DFT results

We ran ωB97X-D3(BJ) on the gas-phase protolysis TiCpCl3 + HI → TiCl3I + CpH and found that its length of the newly formed Ti–I bond in the first product is 2.50 Å, its Mayer bond order of the new Ti-I bond in the first product is 1.30, its Hirshfeld charge q(Ti) in the first product is 0.36 e, its H–C internuclear separation for the new bond in the second-listed product is 1.11 Å and its H-C Mayer BO (bond formed, product 2) is 0.92. When an intermediate of the gas-phase ligand exchange NbI5 + TiCl4 → NbClI4 + TiCl3I (singlet, with both the old and the new bonds) is calculated with ωB97X-D3(BJ), the r(Ti–I) for the bond made in the reaction is 2.83 Å and the Mayer bond order (MBO) of the Ti–I bond created during the reaction is 0.58.